With r²SCAN, we obtain for glide on (0001) with slip vector 1/3[21̄1̄0] in ZnS in P6₃mc (shuffle set) a magnitude of the slip vector of 3.807 Å.
Calculations on glide on (111) with slip vector 1/6[112̄] in Si in Fd3̄m (glide set, p = 10×10²⁰ cm⁻³) with r²SCAN yield a magnitude of the slip vector of 2.223 Å.
Calculations on glide by [100] on the (001) slip plane of GeO₂ in P4₂/mnm (slip between atomic layers separated by 1.44 Å) with r²SCAN yield a magnitude of the slip vector of 4.412 Å.
Calculations on glide on (0001) with slip vector 1/3[112̄0] in HfB₂ in P6/mmm (slip between atomic layers separated by 1.74 Å) with r²SCAN yield a magnitude of the slip vector of 3.136 Å.
Calculations on glide by [001] on the (010) slip plane of Ag₃Sn in Pmmn (sheared between atomic layers spaced 2.40 Å, unit-cell edges in the order b < c < a) with r²SCAN yield a magnitude of the slip vector of 5.199 Å.
Calculations on glide by [0001] on the (112̄0) slip plane of ZrB₂ in P6/mmm (slip between atomic layers separated by 1.58 Å) with r²SCAN yield a magnitude of the slip vector of 3.551 Å.
With r²SCAN, we obtain for glide on (011̄1) with slip vector 1/3[21̄1̄0] in MoP in P6̄m2 a magnitude of the slip vector of 3.236 Å.
With r²SCAN, we obtain for glide by [001] on the (100) slip plane of Ga₂O₃ in C2/m (sheared between atomic layers spaced 1.82 Å, unit-cell edges in the order b < c < a) a magnitude of the slip vector of 5.809 Å.